First-principles data

At the isotropic Eliashberg theory in PBEsol level, AlMn6Nb2Ti3 (space group P-3m1) shows an isotropic Migdal–Eliashberg critical temperature of 4.9 K.